reaction Al(iPr-amd)Cl* → AlCl* + iPr-amd* on Al/Co-terminated CoAl(110), iPr-amd: N,N'-diisopropylacetamidinate
functional: optB88-vdW//rev-vdW-DF2
remark: this method puts whole depositions too far uphill; the program warned about an electronic state
surface reaction energy ΔE, each adsorbate in its own cell: 0.41 eV

the gas-phase reaction SnH3(SMe) → SnH2 + MeSH
functional: ωB97M(2)//PBE0-D3(BJ)
remark: not checked against measurements
single-step enthalpy barrier at 298 K: 183.5 kJ/mol

monoclinic HfO2 (P21/c), S on O's site next to Si on Hf's site, charge 0, at a 4-fold site of O, C1 symmetry, local vibrational mode: the only one, mainly a stretch of O-Si
functional: r2SCAN
remark: may lie within the host's longitudinal optical band
fraction of the mode's kinetic energy on one O atom 1.67 Å from the defect Si atom: 0.63
fraction of the mode's kinetic energy localized on the defect's Si atom: 0.21

Mo (Im-3m), interstitial P (P_i) diffusion, under 1 bar each of PH3 and H2, as if the solution stayed dilute and no compound formed
functional: r2SCAN + harmonic transition-state theory
remark: not checked against measurements; the barrier differs much at the rougher settings that chose the path
log10 P (permeability in atoms/m/s, T = 100 °C): -34.1
log10 P (permeability in atoms/m/s, T = 400 °C): -9.0
log10 P (permeability in atoms/m/s, T = 800 °C): 2.8

adsorbed SiCl2 on CoSi(100) (mixed Co/Si termination, O precoverage 10.2 nm⁻²), 1.17 nm² cell
functional: optB88-vdW//rev-vdW-DF2
remark: the same calculation in rev-vdW-DF2 missed its lab check on clean surfaces; the surface itself rearranges; the layer rearranges into a lower form than its reference; the layer has a lower arrangement that the search missed; may include a further rebuilding of the surface
surface binding energy of the adsorbate, Eb (negative if bound): -2.04 eV
coverage-induced change in adsorption energy from the clean surface (positive if weaker): 0.25 eV

amorphous In-Ga-Zn-O (In:Ga:Zn = 3:1:2), Zn atom (bonded to 5 O; to 4 O without the defect; 2.15 Å from the defect) at an O vacancy (charge +2; the missing O was bonded to 2 In and 2 Zn; nearest metals Zn at 2.1 Å, In at 2.4 Å, In at 2.5 Å, Zn at 2.5 Å and In at 3.2 Å)
functional: r2SCAN
remark: not checked against measurements; a learned potential made the glass; without the cell's charged background, about 0.2 eV higher per unit of positive charge; with the core hole its sign may differ
ΔEB(Zn 1s, initial state) with respect to the pristine-film Zn average: 0.46 eV
Zn 1s binding energy shift in the initial-state approximation, relative to the same atom without the defect: 0.31 eV

amorphous In-Ga-Zn-O (In:Ga:Zn = 1:2:1), In atom (bonded to 5 O; 3.63 Å from the defect) at an O vacancy holding two H (charge 0; as two H on metals; the missing O was bonded to 1 In, 2 Ga and 1 Zn; nearest metals Ga at 1.8 Å, Ga at 2.1 Å, In at 2.1 Å, Zn at 2.6 Å and Zn at 3.6 Å)
functional: HSE06 on r2SCAN geometries
remark: such values missed their lab check, which had only other elements; a learned potential made the glass
nuclear quadrupole interaction constant C_Q(¹¹⁵In): 257 MHz

AlN(0001), with NH2 on three in four of the top Al atoms and NH3 on the rest, surface N atom (bonded to H and Al, and to C of the adsorbate; accepting 2 H bonds from N, donating an H bond to N; level with the adsorbate-free surface's top heavy atom) beside reacted CF2 (turned into CHF2 (with H from the slab, on N)), coverage 1.00 per nm²
functional: r2SCAN on r2SCAN+rVV10 geometries
remark: the slab has an unscreened polarization field; other products may be lower
net Bader charge of the nitrogen atom in the ground state: -1.61 e
atoms-in-molecules (AIM) charge on N with the core vacancy present and its charge counted: -1.38 e

Ni + Tl system (two neutral atoms in free space), lowest electronic state found, relative to the separate atoms
functional: scalar-relativistic MP2
remark: not checked against measurements; lacks spin-orbit coupling, which matters here; far from CCSD(T), as second order isn't enough
interatomic potential at 1.6 Å: 9.131 eV
interatomic potential at 1.8 Å: 1.098 eV
interatomic potential at 2 Å: -1.986 eV

zinc-blende GeSi (F-43m), Pd on the Si site, an ordered alloy, net spin 1 μB at charge +1 and 0 μB at charge 0
functional: r2SCAN
remark: the same atoms are lower as another defect; the spin is unsure; such energies were too low in their lab check
photon energy of vertical emission on electron capture at charge +1, if radiative: 0.52 eV
vertical photoionization energy for electron emission from charge state 0: 0.73 eV
vertical valence-band-to-defect transition energy, initial charge +1: 0.25 eV

interstitial O at the coincidence interface of tetragonal MoSi2(110) with TiN(001), one solute atom per 1.06 nm², matched at 6:12 surface cells, rotated by 1.7°, TiN strained by 2.7% and -3.8%
functional: PBEsol
remark: the same calculation in r2SCAN missed its lab check; an idealized interface, with no sites tried inside the TiN
change in ideal work of separation per segregant atom, Rice-Wang thermodynamic model, segregant on the MoSi2 fracture surface (negative if embrittling): -1.27 eV

hexagonal GaN, Ir in an interstitial position, net spin 1 μB at charge +2 and 0 μB at charge +1
functional: HISS
remark: one charge is never the lowest (negative U); such values missed their lab check
photon energy of vertical emission on electron capture at charge +2, if radiative: 2.07 eV
vertical photoionization energy for electron emission from charge state +1: 3.39 eV
vertical PL energy, valence band hole captured by the defect at q = +1: 0.67 eV
vertical valence-band-to-defect transition energy, initial charge +2: 1.99 eV

Si (Fd-3m), under a constant hydrostatic pressure of 4 GPa, in tension along [111], other stresses relaxed, stress and strain counted from the hydrostatic state
functional: r2SCAN
length of the most stretched Si–Si bond at 12.5% tensile strain: 2.546 Å
length of the most stretched Si–Si bond at 15% tensile strain: 2.602 Å
length of the most stretched Si–Si bond at 17.5% tensile strain: 2.668 Å
length of the most stretched Si–Si bond at 20% tensile strain: 2.745 Å
length of the most stretched Si–Si bond at 22.5% tensile strain: 2.823 Å
length of the most stretched Si–Si bond at 25% tensile strain: 2.898 Å

diamond-cubic Ge (Fd-3m), B on Ge's site next to a vacancy of Ge, at the measured lattice, charge 0, spin 1/2, about Cs symmetry, nucleus: Ge with 4 Ge at 2.45 to 2.46 Å, 4.09 Å from the atom with the most spin
functional: r2SCAN on HSE06 geometries
remark: sensitive to the k-mesh; rough, as it's sensitive to the k-mesh; the isotropic part lacks core polarization
a_iso(⁷³Ge): -14.5 MHz
⁷³Ge anisotropic hf coupling A_aniso (A∥ = A_iso + 2A_aniso): -2.10 MHz

an O vacancy near the interface of SiO2 on the polar faces of 4H-SiC, 0.9 Å into the amorphous SiO2 from interface 1, the Si face, (0001), of 4H-SiC against SiO2, total charge 0, reaction: Si-Si + H2O → Si-OH + H-Si
functional: r2SCAN+rVV10
remark: one path at one site in one model; the bonds that change differ from those named; an end point may not be fully relaxed; not checked against measurements
reaction energy ΔEr (EFS − EIS): -0.20 eV

gas-phase ion-pair formation e⁻ + EtNH2 → CH3CHNH2⁺ + H⁻ + e⁻, parent molecule: ethylamine
functional: CCSD(T)//ωB97X-D3(BJ)
remark: not checked against measurements
reaction threshold energy from thermochemistry at 0 K: 8.84 eV

a Ge dangling bond (backed by two Ge and one O) near the interface of Al2O3 on Ge(001), 0.2 Å into the Ge from interface 2, the lower (001) face of Ge against Al2O3
functional: HISS
remark: one site in one model; a metastable level in HSE06; the same calculation in HSE06 failed its lab check on Si and SiC
ε(+1/0) − E_VBM, Ge: 0.50 eV
ε(0/-1) − E_VBM, Ge: 0.44 eV

Ca + Se system (two neutral atoms in free space), lowest electronic state found, relative to the separate atoms
functional: scalar-relativistic PBE0
remark: not checked against measurements
interatomic potential at 0.6 Å: 692.3 eV
interatomic potential at 0.7 Å: 424.4 eV
interatomic potential at 0.8 Å: 274.7 eV
interatomic potential at 0.9 Å: 181.3 eV
interatomic potential at 1 Å: 119.6 eV
interatomic potential at 1.1 Å: 78.63 eV

bixbyite In2O3 (Ia-3), Ga on In's site next to interstitial H, in its lowest form at each charge
functional: HSE06
remark: not checked against measurements
algebraically smallest eigenvalue of Pij, the elastic dipole tensor, in the +1 charge state with EF at the valence-band edge (positive if the crystal expands): -6.4 eV
P2 (principal elastic dipole components ordered P1 ≤ P2 ≤ P3, positive = expansive), q = +1, EF = E_VBM: -4.7 eV
largest eigenvalue of the defect force-dipole tensor at charge +1, with the Fermi level at the valence band edge (positive when the defect expands the lattice): -2.2 eV

first transition state in the aqueous oxidation of the Si-Ge bond of SiH2(OH)-Ge(GeH3)3 (a cluster model of SiGe) by HO2⁻, 3 further explicit waters, etchant at 1 mol/L, multistep oxidation; at this point: Si-O forms
functional: B3LYP-D4/C-PCM
d(Si–Ge) for the bond to the leaving group: 2.396 Å
magnitude of the imaginary wavenumber: 75 cm⁻¹
length of the partially formed Si-O bond: 2.332 Å
attack angle relative to the bond to the leaving group: 83 degrees

β-Si3N4(0001) surface bearing 6.0 OH and 6.0 NH per square nanometer, ordered monolayer of the silanetriol C8H20O3Si (O-H* + R-Si(OH)3 → O-Si(OH)2R* + H2O, R = octyl)
functional: rev-vdW-DF2
remark: this kind of calculation missed its lab check; the silanes aren't cross-linked
surface coverage giving the lowest energy per molecule, out of 2 and 4: 2.00 molecules/nm²

amorphous In-Ga-Zn-O (In:Ga:Zn = 4:2:3), O atom (bonded to 3 In; 3.05 Å from the defect) at an O vacancy holding one H (charge +1; as H on metal; the missing O was bonded to 2 In and 1 Zn; nearest metals In at 2.0 Å, Zn at 2.1 Å, In at 2.1 Å, Ga at 3.5 Å and In at 3.5 Å)
functional: HSE06 on r2SCAN geometries
remark: such values missed their lab check; a learned potential made the glass
¹⁷O quadrupolar coupling constant C_Q: 3.17 MHz

CH4S in an aqueous medium, singlet; ligand, in any protonation state: methanethiolate
functional: B3LYP-D4/C-PCM with no outer waters
S–H bond length for the most positively charged H: 1.349 Å
zero-point energy correction: 119.5 kJ/mol

an isolated pair of neutral B and Rb atoms, lowest electronic state found, spin-unrestricted
functional: scalar-relativistic r2SCAN
⟨S²⟩ at 0.4 Å: 2.00
⟨S²⟩ at 0.45 Å: 2.00
⟨S²⟩ at 0.5 Å: 2.01
⟨S²⟩ at 0.6 Å: 2.01
⟨S²⟩ at 0.7 Å: 2.01
⟨S²⟩ at 0.8 Å: 2.01

vacant O site in amorphous InGaZnO4 (270 K/ps quench), 168-atom sample no. 5
functional: HSE06 + transition-state theory with r2SCAN prefactors
remark: a learned potential made the glass; not checked against measurements; corrected for the glass's own relaxation; a lower path may be missing
common logarithm of the defect's diffusion coefficient in cm² s⁻¹, charge state +2, 100 °C: -15.8
common logarithm of the defect's diffusion coefficient in cm² s⁻¹, charge state +2, 200 °C: -13.0
common logarithm of the defect's diffusion coefficient in cm² s⁻¹, charge state +2, 300 °C: -11.2
common logarithm of the defect's diffusion coefficient in cm² s⁻¹, charge state +2, 400 °C: -10.0

clean Cu(111), methoxo(methyl)bis(methylcyclopentadienyl)hafnium adsorbed on a full inhibitor layer of acetic acid (bound by AcOH → C2H3O2* + ½ H2; 6.7 per nm²), less one molecule per cell,, 1.48 nm² cell
functional: r2SCAN+rVV10
remark: not checked against measurements; the inhibitors move aside, over an unknown barrier
E_ads of the molecule (negative = bound): -0.77 eV

gas-phase reaction Zr(OEt)4 → Zr(OH)(OEt)3 + C2H4
functional: PBE0-D3(BJ)
remark: not checked against measurements
single-step enthalpy barrier at 298 K: 272.9 kJ/mol
ΔS‡ (298 K, 1 bar), one step: 20 J/(mol K)

amorphous SiO2 with 4.1×10¹⁴ OH/cm², tetrakis(dimethylamido)hafnium adsorbed on a full inhibitor layer of pivalic acid (bound by tBuCOOH + OH* → C5H9O2* + H2O; 2.8 per nm²), less one molecule per cell,, 1.45 nm² cell
functional: r2SCAN+rVV10
remark: one patch of a glass that a learned potential made; the slab has a lower form
minimum H(molecule)–Si(surface) distance: 3.09 Å
Hf height of the precursor above the pristine layer's top heavy atom: -0.3 Å
net Bader charge on the adsorbed molecule: 0.03 e

anatase (O2Ti), P on the O site
functional: r2SCAN
r_min(P–O), charge state q = +7: 1.58 Å
P displacement from the ideal lattice site, charge state +7: 1.89 Å
r_min(P–O), charge state q = +5: 1.55 Å
P displacement from the ideal lattice site, charge state +5: 1.44 Å
r_min(P–Ti), charge state q = -1: 2.25 Å
P displacement from the ideal lattice site, charge state -1: 0.79 Å

wurtzite GaN with Zn on 8.33% of the cation sites and Ti on 8.33% of the cation sites, stress-free, one quasi-random Ga40Zn4Ti4N48 cell, lowest unconstrained path found for polarization reversal in 48 formula units
functional: LDA
remark: not checked against measurements
switching barrier Eb: 104.2 meV per formula unit

amorphous SiCN:H with a hydrogen content of 39 at.% (simulation cell Si36N22C28H54), one triplet O2 molecule
functional: r2SCAN on r2SCAN+rVV10 geometries
remark: not checked against measurements; the glass is a bond-switching model; the search can miss sites where the gas takes an electron or reacts
median lowest-site insertion energy E_ins (5 cells, free-gas reference, negative = bound): -0.08 eV

gas-phase reaction Hf(CH3)2Cp2 + Si(O)(OSiH3)2 → Hf(OSi(OSiH3)2(cyclo[CHCHCHCHCH]))(CH3)2Cp, second reactant: a molecular model of a silanone, which is an Si=O; surface modeled: silica
functional: ωB97M-V//ωB97X-D3(BJ)
quantum tunnelling correction factor at 100 °C from the Eckart model for the highest transition state: 1
quantum tunnelling correction factor at 200 °C from the Eckart model for the highest transition state: 1
quantum tunnelling correction factor at 300 °C from the Eckart model for the highest transition state: 1
quantum tunnelling correction factor at 400 °C from the Eckart model for the highest transition state: 1